Computed values

With DFT (r2SCAN), we obtain for a neutral Al vacancy (next to 4 As) in Ga2AlNAs2 [Pm] (24-atom cell, from the pure elements) a ΔEf of 2.9 eV.
Calculations on a neutral K monovacancy (V_{K}) in Ti2LaKO6 [Amm2] (supercell size: 40 atoms, reference: pure elements) with MACE-MPA-0+D3(BJ) (machine-learned potential) yield a ΔEf of 3.9 eV.
With PET-OMat-S (machine-learned potential), we obtain for a neutral Nb monovacancy (v_{Nb}) in NbVC2 [P-6m2] (supercell size: 36 atoms, reference: pure elements) a ΔEf of 4.6 eV.
With DFT (PBE), we obtain for a neutral Te monovacancy (V_{Te}) in ordered HgSe0.5Te0.5 [R3m] (supercell size: 28 atoms, reference: pure elements) (remark: doubtful: it includes the strain energy of another functional's geometry) a ΔEf of 0.5 eV.
With AM05, we obtain for a neutral Br monovacancy (V_{Br}) in ordered Na0.5Li0.5Cl0.5Br0.5 [R3m] (supercell size: 28 atoms, reference: pure elements) (remark: doubtful: it includes the strain energy of another functional's geometry) a ΔEf of 3.9 eV.
With SCAN, we obtain for a neutral Si-on-Sn antisite defect (Si_{Sn}) in ordered Sn0.125Si0.375Ge0.5 [Amm2] (-2% biaxial (001) strain, 32-atom supercell, elemental reference states) (remark: doubtful: it includes the strain energy of another functional's geometry) a ΔEf of -0.3 eV.
Calculations on a neutral Sn vacancy (site 2 of 2) in SnSiC2 [P3m1] (32-atom cell, from the pure elements) with optB86b-vdW (remark: doubtful: it includes the strain energy of another functional's geometry) yield a ΔEf of 5.5 eV.
Calculations on a neutral Ga monovacancy (V_{Ga}) in ordered In0.75Ga0.25N [P3m1] (supercell size: 32 atoms, reference: pure elements) with PBE+D3(BJ) (remark: doubtful: it includes the strain energy of another functional's geometry) yield a ΔEf of 6.3 eV.
With DFT (PBE), we obtain for a neutral Nb monovacancy (V_{Nb}) in ilmenite-type NbLiO3 [R-3] (supercell size: 40 atoms, reference: pure elements) a ΔEf of 15.9 eV.
Calculations on neutral interstitial F (F_{i}) in ordered W0.5Mo0.5Te1.25S0.25Se0.5 [Cm] (supercell size: 24 atoms, reference: pure elements) with PET-MAD-S 1.6 (machine-learned potential) (remark: doubtful: it includes the strain energy of another functional's geometry) yield a ΔEf of -1.7 eV.
Calculations on a neutral In monovacancy (V_{In}) (site 1 of 5) in AlIn5N6 [P3m1] (supercell size: 36 atoms, reference: pure elements) with PET-OMat-S (machine-learned potential) yield a ΔEf of 5.9 eV.
Calculations on neutral interstitial Ga (Ga_{i}) in GaTi2As3 [P-6m2] (supercell size: 24 atoms, reference: pure elements) with PET-OMat-S (machine-learned potential) (remark: doubtful: the cells may differ in a second way, such as a distortion that only some of them made, so their differences needn't come from the stated change) yield a ΔEf of -0.2 eV.